DFT results

crystal & space group & functional & magnetic moment [μ_B/atom] \\
\hline
Ba$_2$Sb$_2$O$_7$ & Imma & DFT (r2SCAN) & 0.00 \\
NaCdAlAs$_2$ & Cmc2$_1$ & r2SCAN+rVV10 & 0.00 \\